Computed values

We ran DFT (LDA) on niobium tetratelluride (P4/mcc) (remark: without LO-TO splitting) and found that its highest-frequency Γ mode without LO–TO splitting is 232 cm⁻¹.
When WPdSi (Cm) (at the lattice parameters of WGeSi) is calculated with DFT (r2SCAN), the density of electronic states g(E) within roughly 0.4 eV on either side of the Fermi level is 0.547 states/eV per atom.
When BiInSb2Se6 (R3m) (at 2 GPa) is calculated with HSE03 (remark: doubtful: the step to a band edge, which was taken from another method's bands, may not hold here), the theoretical smallest valence-to-conduction band gap at the same k-point is 0.240 eV.
We ran DFT (r2SCAN) on rock-salt zirconium mononitride and found that its density of electronic states g(E) within roughly 0.2 eV on either side of the Fermi level is 0.328 states/eV per atom and its avg. Fermi velocity vF is 10.37 10⁵ m/s.
When KBa3V4O12 (Pmmm) is calculated with PBE+U, the net magnetization is 0.1 μB per atom.
When Cu2CdZnO4 (P4/mmm) is calculated with SevenNet-l3i5 (machine-learned potential), the ΔEf is -0.7 eV/atom.
When BaCaHf2O6 (P4/mmm) (at p = 3 GPa) is calculated with HSE06@PBE, the theoretical bandgap is 5.4 eV.
Measurements on LiCrS2 (P-3m1) find an ordered moment of 2.26 μB (for Cr, powder neutron diffraction). We ran DFT (LDA) on LiCrS2 (P-3m1) and found that its largest atomic spin magnetic moment is 2.627 μ_B.